Computed values

With r²SCAN+rVV10, we obtain for CuSc2TeO6 (P-1) a mean atomic volume of 12.0 A^3/atom.
Calculations on TlNiInI6 (C2/c) with r²SCAN+U yield a mean atomic volume of 43.7 A^3/atom.
Calculations on VOSe (P21/c) with r²SCAN+rVV10 yield a mass density of 4.98 g/cc, an energy relative to the most stable decomposition products of 80 meV atom⁻¹ and a crystal binding energy relative to isolated atoms of 5.21 eV atom⁻¹.
With r2SCAN meta-GGA, we obtain for Cs10Pt3Ge4 (I-42m) a total magnetic moment per atom of 0.00 Bohr magnetons per atom.